Relaxed structures from a DFT study of an adatom of Ni on free-standing monolayer PdS2 (pentagonal)

They can include metastable forms and reference structures, such as a clean host or a free molecule. Learned potentials proposed many of the starting structures, and made any amorphous part.

A slab (NiPd24S48, charge -1, net moment 1 μB), relaxed in r2SCAN+rVV10:
73
Lattice="16.2222 11.0517 0 -16.2222 11.0517 0 0 0 17" pbc="T T F"
S -1.463 1.472 6.847
S -2.836 4.129 7.363
S -1.143 6.819 7.605
S -6.603 6.81 7.708
S 2.641 3.922 7.784
S 4.254 6.734 7.803
S 2.683 9.508 7.833
S 8.12 9.519 7.837
S -2.735 9.583 7.764
S -6.559 12.318 7.846
S 9.665 12.28 7.757
S -8.127 15.055 7.836
S 8.016 15.056 7.781
Pd -0.706 3.411 7.935
S 9.711 6.787 7.854
S -8.177 9.54 7.853
S -12.034 12.215 7.922
S -1.116 12.312 7.906
S 4.269 12.279 7.925
S 13.885 9.673 7.986
S 2.677 15.028 8.042
S -2.666 15.096 7.987
S 4.255 17.791 8.129
Pd -3.304 6.214 8.215
Pd 12.907 11.771 8.191
S -1.022 17.841 8.19
S -13.58 9.413 8.331
Pd 10.207 14.474 8.277
Pd 2.081 6.099 8.375
Pd -6.003 8.941 8.405
Pd -0.594 8.917 8.392
Pd 10.302 8.953 8.449
Ni 15.504 11.326 8.385
Pd 4.78 3.346 8.483
Pd -8.692 6.152 8.503
Pd 7.54 6.15 8.467
Pd 4.83 8.885 8.473
Pd -8.707 11.69 8.507
Pd -3.282 11.705 8.489
Pd 7.543 11.665 8.477
Pd -5.978 14.466 8.507
Pd 2.125 11.639 8.561
Pd 4.842 14.41 8.618
Pd -3.219 17.252 8.61
S -3.823 2.89 8.739
Pd -11.374 8.888 8.739
Pd -0.554 14.418 8.678
Pd -14.133 11.601 8.792
S 1.329 2.732 8.938
S -0.112 5.484 8.851
S -5.424 5.562 8.903
Pd 2.154 17.131 8.855
S 1.53 8.239 9.048
S -3.847 8.319 9.012
S 5.373 5.51 9.08
S 6.988 8.291 9.114
S -5.437 11.072 9.102
S 10.852 11.121 9.053
S -9.269 13.841 9.122
S 7.019 13.812 9.147
S -3.761 19.445 9.123
Pd -0.422 19.874 9.12
S -9.182 8.302 9.219
S -0.035 11.024 9.163
S 5.406 11.024 9.159
S -10.837 11.083 9.232
S -3.845 13.843 9.192
S -5.404 16.627 9.15
S 1.588 13.758 9.304
S 5.45 16.544 9.308
S -0.011 16.515 9.467
S 1.708 19.212 9.74
S -15.937 10.859 10.153

A slab (NiPd24S48, charge -1, net moment 3 μB), relaxed in r2SCAN+rVV10:
73
Lattice="16.2222 11.0517 0 -16.2222 11.0517 0 0 0 17" pbc="T T F"
S -1.451 1.424 6.785
S -2.835 4.105 7.401
S -1.147 6.801 7.583
S -6.59 6.798 7.735
S 2.655 3.917 7.784
S 4.267 6.726 7.79
S 2.693 9.503 7.792
S 8.112 9.507 7.833
S -2.746 9.581 7.761
S 9.675 12.28 7.755
S 8.032 15.053 7.774
S 9.702 6.775 7.902
S -8.174 9.536 7.862
S -6.56 12.314 7.875
S -1.123 12.314 7.878
S 4.279 12.276 7.867
S -8.139 15.048 7.871
Pd -0.687 3.369 7.984
S 13.705 9.554 8.041
S -12.01 12.217 7.95
S 2.686 15.029 7.982
S -2.694 15.102 7.994
S 4.268 17.788 8.047
Pd -3.309 6.2 8.229
Pd 12.96 11.733 8.208
S -1.049 17.861 8.176
S -13.566 9.433 8.251
Pd 10.218 14.463 8.305
Pd 2.092 6.094 8.351
Pd -6.001 8.935 8.427
Pd -0.596 8.912 8.361
Ni -0.58 0.618 8.501
Pd 4.787 3.346 8.513
Pd -8.69 6.146 8.495
Pd 7.533 6.145 8.5
Pd 4.832 8.884 8.454
Pd 10.279 8.944 8.49
Pd 2.131 11.636 8.504
Pd -8.703 11.683 8.535
Pd -3.287 11.706 8.489
Pd 7.547 11.661 8.459
Pd -5.988 14.458 8.545
Pd -0.561 14.43 8.635
Pd 4.845 14.408 8.566
Pd -11.373 8.88 8.694
Pd -3.249 17.247 8.65
S -3.812 2.859 8.756
S -0.107 5.482 8.823
Pd -14.114 11.609 8.801
Pd 2.154 17.143 8.767
S -5.424 5.556 8.948
S 1.362 2.736 8.97
S 1.538 8.24 9.005
S -3.842 8.314 9.013
Pd -0.469 19.969 9.025
S 5.364 5.515 9.099
S 6.984 8.295 9.13
S -0.032 11.029 9.116
S 5.404 11.029 9.118
S -5.434 11.066 9.126
S 10.852 11.125 9.05
S 7.019 13.808 9.131
S -9.185 8.29 9.219
S -10.83 11.062 9.243
S -9.266 13.834 9.167
S -3.848 13.838 9.205
S 1.591 13.761 9.234
S -5.423 16.615 9.21
S -3.811 19.423 9.223
S 5.435 16.544 9.256
S -0.006 16.54 9.413
S 1.681 19.235 9.604
S -15.925 10.867 10.215

A slab (NiPd24S48, charge -1, net moment 3 μB), relaxed in HSE06:
73
Lattice="16.2796 11.0471 0 -16.2796 11.0471 0 0 0 17" pbc="T T F"
S -1.412 1.568 6.778
S -2.833 4.139 7.545
S -1.143 6.826 7.784
S 2.67 3.928 7.931
S -6.625 6.797 7.914
S 9.682 12.268 7.92
S 4.268 6.729 7.971
S 2.695 9.506 8.015
S 8.146 9.5 7.986
S -2.74 9.577 7.988
S 8.068 15.046 7.963
Pd -0.69 3.433 8.063
S 9.724 6.746 8.07
S -8.191 9.526 8.062
S -12.056 12.208 8.099
S -6.586 12.294 8.072
S -1.136 12.299 8.132
S 4.272 12.267 8.1
S -8.154 15.028 8.053
S 13.768 9.478 8.217
S 2.691 15.019 8.214
S -2.695 15.061 8.218
Pd 13.051 11.731 8.254
S 4.269 17.78 8.287
Pd -3.299 6.217 8.381
Pd 10.263 14.459 8.442
S -1.076 17.817 8.378
Ni -0.606 0.672 8.494
Pd 2.095 6.099 8.522
S -13.607 9.422 8.462
Pd 4.801 3.343 8.648
Pd 7.555 6.131 8.647
Pd -6.021 8.926 8.609
Pd -0.592 8.914 8.58
Pd 4.843 8.88 8.629
Pd 10.304 8.926 8.63
Pd 7.563 11.66 8.621
Pd -8.72 6.142 8.672
Pd 2.13 11.636 8.732
Pd -8.737 11.674 8.704
Pd -3.299 11.69 8.709
Pd -6.011 14.437 8.729
Pd 4.859 14.401 8.766
Pd -3.275 17.207 8.842
S -3.811 2.891 8.882
Pd -11.415 8.878 8.893
Pd -14.154 11.604 8.943
Pd -0.564 14.409 8.863
S -0.095 5.492 8.993
Pd 2.159 17.133 8.985
S 1.361 2.749 9.067
S -5.417 5.543 9.052
S 10.884 11.099 9.135
S 5.385 5.508 9.232
S 1.539 8.236 9.197
S -3.863 8.311 9.198
S 7.005 8.289 9.246
Pd -0.468 19.897 9.191
S -0.022 11.02 9.344
S 5.424 11.016 9.301
S -5.453 11.052 9.3
S -9.317 13.826 9.303
S 7.036 13.804 9.281
S -9.23 8.288 9.378
S -10.869 11.069 9.388
S -3.875 13.82 9.402
S 5.47 16.531 9.438
S -5.453 16.593 9.364
S -3.83 19.389 9.373
S 1.588 13.76 9.452
S 0.004 16.519 9.603
S 1.67 19.229 9.803
S 0.265 21.91 10.222

A slab (NiPd24S48, charge -2), relaxed in r2SCAN+rVV10:
73
Lattice="16.2222 11.0517 0 -16.2222 11.0517 0 0 0 17" pbc="T T F"
S -1.361 1.481 6.876
S -2.823 4.134 7.353
S -6.606 6.815 7.717
S -1.128 6.828 7.666
S 9.642 12.274 7.687
S 2.66 3.935 7.806
S 4.261 6.737 7.833
S 8.101 9.51 7.788
S 7.993 15.063 7.753
S 9.711 6.753 7.876
S -8.171 9.535 7.906
S 2.672 9.518 7.895
S -2.73 9.587 7.851
S 13.998 9.725 7.893
S -11.991 12.221 7.921
S -6.538 12.308 7.911
S -8.114 15.042 7.894
Pd -0.705 3.425 7.97
S -1.114 12.315 8.04
S 4.251 12.283 7.983
Pd 12.889 11.774 8.11
S -2.659 15.087 8.128
Pd -3.298 6.208 8.23
Pd 10.193 14.469 8.22
S 2.663 15.032 8.161
S 4.236 17.791 8.224
S -1.046 17.837 8.332
Pd 2.094 6.108 8.414
Pd 10.28 8.93 8.408
S -13.572 9.406 8.417
Ni 15.407 11.229 8.391
Pd 7.536 11.662 8.444
Pd 4.796 3.354 8.516
Pd -8.691 6.15 8.521
Pd 7.541 6.143 8.492
Pd -5.999 8.932 8.453
Pd -0.591 8.918 8.477
Pd 4.827 8.887 8.498
Pd -8.69 11.683 8.562
Pd -3.281 11.697 8.601
Pd -5.971 14.456 8.589
S -3.843 2.879 8.687
Pd 2.121 11.639 8.656
Pd 4.841 14.407 8.672
Pd -3.243 17.241 8.72
Pd -11.365 8.884 8.811
Pd -14.072 11.602 8.813
Pd -0.55 14.414 8.825
S 1.347 2.74 8.94
S -5.424 5.539 8.88
S -0.098 5.491 8.908
S 10.857 11.1 8.95
Pd 2.146 17.139 8.986
S 5.375 5.517 9.119
S 1.538 8.236 9.11
S -3.849 8.298 9.065
S 6.995 8.297 9.1
S 7.033 13.807 9.134
S -3.799 19.442 9.12
S 5.417 11.022 9.184
S -5.44 11.054 9.18
S -9.26 13.835 9.177
S -5.431 16.624 9.227
Pd -0.43 19.888 9.165
S -9.166 8.292 9.273
S -0.031 11.014 9.278
S -10.824 11.089 9.26
S -3.852 13.829 9.315
S 1.598 13.751 9.431
S 5.465 16.535 9.359
S -0.023 16.519 9.614
S 1.701 19.234 9.845
S -15.903 10.958 10.124

A slab (NiPd24S48, charge +2), relaxed in HSE06:
73
Lattice="16.2796 11.0471 0 -16.2796 11.0471 0 0 0 17" pbc="T T F"
S 13.514 9.517 7.455
S -1.164 1.314 7.607
S -1.107 17.621 7.595
S -2.703 4.055 7.74
S 9.65 12.307 7.729
S 4.338 17.796 7.748
S -13.539 9.583 7.821
S 2.716 14.991 7.759
S 8.106 15.062 7.789
S -6.58 6.801 7.851
S -1.131 6.777 7.922
S -1.153 12.24 7.931
S 4.296 12.233 7.867
S -2.78 14.997 7.943
Pd -0.526 19.82 7.92
S -2.732 9.525 7.965
S 2.712 9.476 7.984
S 8.122 9.475 7.992
S -8.162 9.559 7.973
S 2.701 3.975 8.084
S 4.287 6.734 8.087
S 9.727 6.765 8.085
S -12.045 12.285 8.12
S -6.583 12.306 8.114
S -8.165 15.031 8.138
Pd 12.935 11.735 8.152
Pd 2.174 17.162 8.311
Pd 4.854 14.411 8.43
Pd 10.262 14.458 8.364
Pd -0.589 3.398 8.455
Pd -8.723 6.155 8.466
Pd -3.301 6.164 8.478
Pd -11.433 8.891 8.502
Pd 2.144 11.65 8.529
Pd 7.557 11.669 8.495
Pd -0.581 14.405 8.474
Pd -3.233 17.192 8.497
Pd -6.013 8.921 8.587
Pd -0.577 8.913 8.599
Pd 10.298 8.962 8.59
Pd -3.295 11.665 8.632
Pd 2.118 6.132 8.672
Pd 7.572 6.143 8.738
Pd 4.859 8.903 8.657
Pd -14.201 11.656 8.663
Pd -8.741 11.68 8.706
Pd -5.997 14.447 8.745
Pd 4.831 3.375 8.769
S 16.023 10.929 8.819
S 1.525 19.302 8.844
S -3.847 2.794 8.934
S -3.735 19.443 8.916
S 10.837 11.17 8.993
S 0.035 16.569 8.962
S -5.46 5.539 9.07
S 1.584 13.825 9.07
S 7.004 13.836 9.071
S 5.401 16.573 9.052
S -0.065 5.526 9.204
S -9.297 8.281 9.167
S -3.862 8.285 9.198
S -0.001 11.068 9.212
S 5.417 11.084 9.193
S 1.503 2.768 9.29
S 1.563 8.298 9.265
S 7.012 8.315 9.321
S -10.898 11.004 9.292
S -5.433 11.046 9.311
S -3.832 13.822 9.297
S -5.354 16.625 9.302
S 5.415 5.536 9.363
S -9.291 13.816 9.403
Ni 14.158 9.843 9.545

A slab (NiPd24S48, charge +1, net moment 3 μB), relaxed in HSE06:
73
Lattice="16.2796 11.0471 0 -16.2796 11.0471 0 0 0 17" pbc="T T F"
S -1.489 1.486 6.829
S -2.808 4.115 7.419
S -1.152 6.799 7.641
S -6.62 6.801 7.741
S 9.697 12.273 7.749
S 2.663 3.92 7.829
S 4.267 6.724 7.835
S 2.699 9.496 7.828
S 8.138 9.497 7.835
S -2.738 9.568 7.781
S 8.064 15.041 7.782
S 9.725 6.777 7.897
S -8.191 9.53 7.871
S -6.587 12.308 7.876
S -1.133 12.298 7.867
S 4.283 12.266 7.886
S -8.165 15.037 7.873
Pd -0.686 3.404 8.002
S 13.736 9.532 7.985
S -12.053 12.213 7.975
S 2.697 15.022 7.975
S -2.702 15.087 7.954
S -1.065 17.846 8.11
S 4.28 17.785 8.077
Pd -3.312 6.196 8.246
Pd 12.988 11.727 8.161
S -13.6 9.44 8.281
Pd 10.25 14.455 8.269
Pd 2.093 6.098 8.386
Pd -6.018 8.93 8.417
Pd -0.591 8.911 8.385
Pd 7.57 11.652 8.446
Ni -0.583 0.621 8.506
Pd 4.809 3.345 8.514
Pd -8.721 6.142 8.485
Pd 7.559 6.142 8.49
Pd 4.846 8.881 8.46
Pd 10.31 8.94 8.468
Pd 2.132 11.637 8.501
Pd -8.732 11.679 8.529
Pd -3.293 11.695 8.471
Pd -6.008 14.451 8.517
Pd -0.57 14.422 8.589
Pd 4.857 14.402 8.554
Pd -3.254 17.234 8.595
S -3.841 2.846 8.698
Pd -11.412 8.878 8.706
Pd 2.152 17.136 8.73
Pd -14.15 11.605 8.826
S -5.441 5.548 8.894
S -0.096 5.488 8.872
S 1.384 2.755 9.003
S 1.541 8.247 9.022
S -3.858 8.312 8.997
S 10.89 11.119 9.005
Pd -0.472 19.929 8.985
S 5.393 5.508 9.086
S 7.003 8.294 9.107
S -0.028 11.035 9.105
S 5.425 11.025 9.1
S -5.444 11.066 9.085
S -9.299 13.833 9.145
S -3.86 13.836 9.146
S 7.029 13.802 9.101
S -5.428 16.607 9.143
S -9.225 8.29 9.191
S -10.858 11.059 9.23
S 1.577 13.765 9.19
S 5.458 16.531 9.232
S -3.825 19.412 9.155
S -0.007 16.532 9.336
S 1.651 19.216 9.56
S 0.334 21.841 10.171

A slab (NiPd24S48, charge +1, net moment 1 μB), relaxed in HSE06:
73
Lattice="16.2796 11.0471 0 -16.2796 11.0471 0 0 0 17" pbc="T T F"
S 13.506 9.501 7.349
S -1.138 1.276 7.512
S -1.142 17.69 7.465
S -2.701 4.033 7.586
S 9.667 12.29 7.589
S 2.711 15.011 7.605
S 8.108 15.053 7.631
S 4.318 17.808 7.623
S -6.58 6.788 7.681
S -1.127 6.768 7.732
S -13.547 9.568 7.695
S 4.293 12.246 7.694
S -1.153 12.253 7.727
S -2.768 15.016 7.736
S -8.163 9.548 7.795
S -2.729 9.521 7.755
S 2.713 9.486 7.786
S 8.128 9.481 7.803
S 2.707 3.977 7.891
S 4.292 6.735 7.885
S 9.721 6.751 7.893
S -12.028 12.284 7.929
S -6.585 12.3 7.892
S -8.161 15.035 7.94
Pd -0.558 19.876 7.925
Pd 12.962 11.703 8.043
Pd 10.265 14.443 8.209
Pd 2.154 17.175 8.181
Pd -0.586 3.388 8.302
Pd -8.723 6.149 8.304
Pd -3.293 6.153 8.296
Pd 2.141 11.657 8.342
Pd 7.559 11.667 8.328
Pd -0.584 14.416 8.286
Pd 4.851 14.418 8.272
Pd -3.255 17.192 8.339
Pd -11.432 8.897 8.365
Pd -6.009 8.915 8.392
Pd -0.577 8.911 8.392
Pd 10.295 8.936 8.406
Pd -3.292 11.665 8.415
Pd 2.125 6.135 8.474
Pd 7.57 6.145 8.547
Pd 4.858 8.904 8.457
Pd -14.186 11.661 8.473
Pd -8.734 11.674 8.511
Pd -5.995 14.441 8.53
Pd 4.84 3.378 8.57
S -3.85 2.774 8.781
S 16.11 10.969 8.785
S 10.857 11.129 8.838
S 0.003 16.585 8.807
S 1.519 19.31 8.762
S -5.449 5.529 8.893
S 1.575 13.829 8.895
S 7.001 13.832 8.911
S 5.402 16.574 8.902
S -3.754 19.425 8.858
S -0.052 5.527 9.017
S -9.29 8.277 9.004
S -3.857 8.283 8.993
S -0.007 11.068 9.003
S 5.416 11.081 9.008
S 1.514 2.767 9.1
S 1.563 8.301 9.058
S 7.009 8.317 9.121
S -10.884 11.016 9.124
S -5.429 11.046 9.091
S -3.828 13.821 9.075
S -5.373 16.605 9.124
S 5.415 5.54 9.173
S -9.286 13.813 9.199
Ni 14.126 9.9 9.651

A slab (NiPd24S48), relaxed in HSE06:
73
Lattice="16.2796 11.0471 0 -16.2796 11.0471 0 0 0 17" pbc="T T F"
S -1.121 1.273 7.351
S -2.718 4.027 7.388
S 2.729 4.017 7.413
S -6.568 6.756 7.425
S -1.127 6.79 7.405
S 4.313 6.771 7.481
S -13.561 9.518 7.478
S -8.149 9.524 7.462
S -2.717 9.549 7.457
S 2.721 9.54 7.479
S 13.578 9.541 7.526
S -11.966 12.282 7.451
S -6.56 12.283 7.52
S 4.301 12.286 7.521
S 2.698 15.049 7.543
S 8.135 15.025 7.486
S 4.287 17.794 7.492
S 8.191 9.494 7.616
S 9.744 12.25 7.576
S -1.147 12.328 7.568
S -8.138 15.049 7.616
S 9.747 6.727 7.837
S -2.758 15.093 7.752
S -1.251 17.806 7.805
Pd -0.562 3.414 8.004
Pd -3.275 6.17 8.031
Pd 13.027 11.73 8.031
Pd 4.853 3.387 8.106
Pd -8.706 6.142 8.092
Pd 2.149 6.164 8.056
Pd -11.416 8.905 8.099
Pd -5.998 8.904 8.075
Pd -0.568 8.929 8.078
Pd 4.862 8.919 8.14
Pd -14.12 11.692 8.059
Pd -8.713 11.665 8.127
Pd 2.147 11.681 8.143
Pd 4.859 14.436 8.147
Pd 10.294 14.438 8.105
Pd -0.53 19.985 8.12
Pd -3.288 11.672 8.171
Pd 7.59 11.659 8.192
Pd 2.144 17.204 8.173
Pd 7.559 6.138 8.271
Pd -6.016 14.395 8.285
Pd -0.581 14.455 8.27
Pd 10.261 8.873 8.492
S -0.002 0.065 8.641
Pd -3.367 17.152 8.628
S -3.818 2.826 8.689
S 1.581 2.802 8.654
S -5.419 5.553 8.678
S -0.007 5.559 8.66
S -9.266 8.295 8.721
S -3.843 8.305 8.692
S 1.578 8.306 8.708
S -10.866 11.056 8.731
S 5.382 5.535 8.776
S 6.987 8.307 8.842
S -5.443 11.034 8.758
S -0.002 11.064 8.767
S 5.423 11.066 8.785
S -9.304 13.801 8.802
S 1.588 13.824 8.812
S 7.012 13.825 8.768
S 5.43 16.592 8.755
S 1.611 19.373 8.782
S 10.921 11.095 8.864
S -3.868 13.773 8.92
S 0.027 16.596 8.922
S -5.522 16.476 9.123
Ni 13.557 9.475 9.566
S -4.169 19.1 9.649

A slab (NiPd24S48, charge -1, net moment 1 μB), relaxed in HSE06:
73
Lattice="16.2796 11.0471 0 -16.2796 11.0471 0 0 0 17" pbc="T T F"
S -1.511 1.472 6.833
S -2.837 4.116 7.348
S -1.152 6.81 7.61
S -6.631 6.8 7.727
S 2.653 3.907 7.827
S 4.268 6.722 7.829
S 2.698 9.499 7.829
S -2.741 9.571 7.767
S 9.687 12.258 7.76
S 8.05 15.045 7.785
Pd -0.718 3.427 7.921
S 9.725 6.774 7.897
S -8.191 9.528 7.887
S 8.142 9.504 7.852
S -12.044 12.213 7.95
S -6.583 12.308 7.873
S -1.133 12.305 7.891
S 4.277 12.271 7.913
S -8.156 15.041 7.884
S 2.698 15.025 8.018
S -2.687 15.091 7.987
S 13.805 9.581 8.05
S 4.27 17.79 8.137
Pd -3.315 6.198 8.199
Pd 12.956 11.742 8.167
Pd 10.24 14.453 8.249
S -1.062 17.847 8.171
S -13.593 9.418 8.327
Pd 2.09 6.092 8.373
Pd -6.018 8.929 8.412
Pd -0.597 8.913 8.37
Ni -0.579 0.614 8.5
Pd 4.803 3.342 8.512
Pd -8.721 6.143 8.502
Pd 7.559 6.142 8.494
Pd 4.84 8.879 8.468
Pd 10.315 8.943 8.475
Pd 2.13 11.636 8.525
Pd -8.725 11.679 8.532
Pd -3.292 11.696 8.477
Pd 7.563 11.654 8.464
Pd -6.002 14.453 8.526
Pd -0.564 14.419 8.632
Pd 4.856 14.403 8.591
Pd -3.251 17.24 8.619
S -3.85 2.865 8.673
S -0.097 5.484 8.826
Pd -11.402 8.879 8.751
Pd -14.118 11.591 8.825
Pd 2.153 17.134 8.805
S 1.316 2.706 8.94
S -5.431 5.541 8.867
S 1.527 8.24 9.01
S -3.86 8.307 8.986
S 10.882 11.118 9.041
S 5.392 5.511 9.091
S 6.995 8.29 9.106
S -0.028 11.026 9.113
S 5.422 11.023 9.124
S -5.44 11.062 9.088
S -9.305 13.829 9.138
S 7.029 13.803 9.113
Pd -0.441 19.904 9.076
S -9.213 8.288 9.217
S -10.85 11.076 9.235
S -3.86 13.834 9.169
S 1.579 13.761 9.237
S -5.429 16.611 9.161
S -3.815 19.426 9.159
S 5.47 16.532 9.277
S -0.01 16.522 9.391
S 1.675 19.216 9.655
S -15.926 10.812 10.167

A slab (NiPd24S48, charge -2), relaxed in HSE06:
73
Lattice="16.2796 11.0471 0 -16.2796 11.0471 0 0 0 17" pbc="T T F"
S -1.45 1.535 6.858
S -2.848 4.143 7.441
S -1.152 6.825 7.759
S 14.18 9.83 7.849
S 9.675 12.26 7.828
S 2.67 3.932 7.856
S 4.26 6.737 7.905
S 9.717 6.744 7.937
S -6.646 6.802 7.866
S 8.113 9.52 7.879
S 8.023 15.05 7.926
Pd -0.721 3.433 7.984
S -8.194 9.516 8.034
S 2.679 9.521 7.996
S -2.74 9.575 7.962
S -12.02 12.206 7.988
S -6.574 12.288 7.994
S -8.142 15.034 7.952
Pd 12.963 11.788 8.14
S -1.134 12.306 8.143
S 4.258 12.282 8.12
S -2.667 15.062 8.197
Pd -3.317 6.207 8.325
Ni 15.599 11.316 8.306
Pd 10.226 14.457 8.341
S 2.685 15.024 8.286
S -1.095 17.848 8.394
S 4.252 17.785 8.37
Pd 2.094 6.1 8.464
Pd 7.554 6.138 8.539
Pd 10.295 8.909 8.461
S -13.598 9.398 8.502
Pd 4.809 3.346 8.553
Pd -6.023 8.922 8.565
Pd -0.598 8.911 8.559
Pd 4.833 8.881 8.575
Pd -8.723 11.675 8.638
Pd 7.562 11.653 8.57
Pd -6.001 14.444 8.636
S -3.867 2.875 8.744
Pd -8.727 6.144 8.668
Pd -3.301 11.688 8.684
Pd 2.122 11.638 8.756
Pd 4.855 14.402 8.809
Pd -3.285 17.216 8.76
S 1.344 2.725 8.948
S -0.09 5.479 8.943
Pd -11.403 8.884 8.924
Pd -14.107 11.598 8.862
Pd -0.562 14.413 8.895
S -5.434 5.532 8.978
S 10.933 11.067 9.008
S 5.39 5.51 9.148
S 6.999 8.289 9.146
Pd 2.143 17.14 9.064
S -3.84 19.41 9.08
S 1.532 8.228 9.162
S -3.87 8.296 9.153
S -5.46 11.054 9.247
S -9.306 13.834 9.204
Pd -0.444 19.916 9.179
S -0.032 11.009 9.346
S 5.436 11.007 9.271
S -10.856 11.098 9.326
S 7.043 13.795 9.27
S -5.462 16.609 9.251
S -9.209 8.294 9.385
S -3.88 13.823 9.357
S 1.582 13.754 9.511
S 5.481 16.531 9.485
S -0.038 16.536 9.636
S 1.67 19.241 9.879
S -15.947 10.961 10.142

A slab (NiPd24S48, charge -2), relaxed in HSE06:
73
Lattice="16.2796 11.0471 0 -16.2796 11.0471 0 0 0 17" pbc="T T F"
S -1.439 1.524 6.858
S -2.841 4.139 7.421
S -1.145 6.825 7.747
S -6.643 6.802 7.833
S 9.677 12.255 7.804
S 2.674 3.93 7.851
S 4.265 6.735 7.906
S 9.722 6.739 7.941
S 8.115 9.513 7.87
S 14.18 9.822 7.853
S 8.024 15.047 7.894
Pd -0.716 3.43 7.975
S -8.191 9.517 8.015
S 2.682 9.518 7.996
S -2.734 9.575 7.955
S -12.018 12.205 7.981
S -6.57 12.288 7.992
S -8.137 15.032 7.956
Pd 12.965 11.785 8.128
S 4.259 12.278 8.113
S -1.13 12.305 8.153
S -2.664 15.059 8.212
Pd -3.313 6.204 8.303
Ni 15.599 11.306 8.312
Pd 10.227 14.454 8.31
S 2.684 15.021 8.283
S -1.092 17.844 8.402
S 4.251 17.782 8.354
Pd 2.098 6.098 8.46
Pd 7.558 6.135 8.542
Pd -6.02 8.92 8.544
Pd 10.297 8.907 8.455
S -13.597 9.395 8.496
Pd 4.812 3.344 8.551
Pd -8.724 6.141 8.637
Pd -0.595 8.908 8.557
Pd 4.837 8.879 8.574
Pd -8.72 11.673 8.629
Pd 7.565 11.651 8.552
Pd -5.998 14.442 8.643
S -3.867 2.874 8.721
Pd -3.299 11.685 8.687
Pd 2.125 11.635 8.757
Pd 4.858 14.4 8.793
Pd -3.282 17.214 8.769
S 1.347 2.724 8.942
S -5.433 5.529 8.945
S -0.088 5.477 8.932
Pd -11.401 8.881 8.908
Pd -14.104 11.596 8.856
Pd -0.558 14.411 8.906
S 10.932 11.068 8.993
S 5.393 5.507 9.15
S -3.869 8.29 9.135
S 7.004 8.288 9.144
Pd 2.146 17.138 9.062
S -3.838 19.41 9.08
S 1.535 8.224 9.162
S -5.458 11.047 9.24
S -9.303 13.83 9.204
S 7.048 13.795 9.244
Pd -0.439 19.913 9.184
S 5.442 11.007 9.263
S -10.853 11.093 9.314
S -5.46 16.607 9.259
S -9.205 8.289 9.361
S -0.028 11.004 9.352
S -3.878 13.818 9.367
S 1.588 13.751 9.514
S 5.487 16.528 9.463
S -0.032 16.534 9.644
S 1.677 19.239 9.879
S -15.939 10.96 10.142

A slab (NiPd24S48, charge +1, net moment 1 μB), relaxed in rev-vdW-DF2:
73
Lattice="16.3053 11.1023 0 -16.3053 11.1023 0 0 0 17" pbc="T T F"
S -2.79 4.046 7.112
S -6.616 6.818 7.196
S -1.142 6.826 7.152
S 2.728 9.543 7.249
S -2.755 9.61 7.17
S 4.315 12.334 7.293
S -1.156 12.377 7.26
S 2.698 15.107 7.344
S 8.113 15.105 7.273
S 4.295 6.75 7.434
S -8.218 9.601 7.373
S 9.761 12.311 7.391
S -6.618 12.373 7.397
S -1.174 1.266 7.452
S 8.168 9.538 7.456
S -8.2 15.127 7.522
S -2.743 15.17 7.485
S 4.28 17.905 7.51
S 2.662 3.97 7.597
S 9.741 6.798 7.558
S -12.113 12.302 7.743
S -1.103 17.923 7.738
Pd -3.315 6.208 7.775
Pd -0.597 8.977 7.821
Pd -0.658 3.5 7.902
Pd -6.033 8.966 7.893
S -13.665 9.521 7.901
S 13.726 9.564 7.911
Pd -3.306 11.74 7.928
Pd 2.146 11.703 7.9
Pd 10.28 14.52 7.913
Pd -8.73 6.164 7.957
Pd 2.106 6.175 8.038
Pd 4.856 8.936 8.016
Pd 7.589 11.712 8.019
Pd 4.862 14.483 7.983
Pd -8.752 11.733 8.129
Pd -6.028 14.503 8.124
Pd -0.581 14.481 8.052
Pd 7.564 6.18 8.172
Pd 10.312 8.963 8.21
Pd 13.035 11.774 8.201
Pd 2.164 17.201 8.208
Pd 4.815 3.378 8.266
Pd -11.445 8.924 8.259
Pd -3.286 17.285 8.279
S -3.857 2.884 8.543
S -5.459 5.601 8.482
S -3.854 8.351 8.474
S 1.542 8.364 8.549
S -0.029 11.107 8.526
S -0.106 5.654 8.582
S -5.448 11.095 8.616
S 5.411 11.109 8.625
Pd -14.178 11.656 8.628
S 1.594 13.828 8.623
S 7.026 13.88 8.616
S -9.243 8.303 8.695
S -3.86 13.856 8.712
S 5.456 16.616 8.699
Pd -0.491 19.943 8.722
S 5.395 5.566 8.803
S 6.996 8.353 8.767
S 10.847 11.158 8.809
S -9.297 13.883 8.843
S -10.851 11.076 8.917
S 0.017 16.548 8.886
S -5.463 16.641 8.858
S 1.426 2.831 8.995
S -3.888 19.423 9.005
S 1.697 19.227 9.19
Ni -0.295 1.457 9.316
S 0.248 21.788 9.888
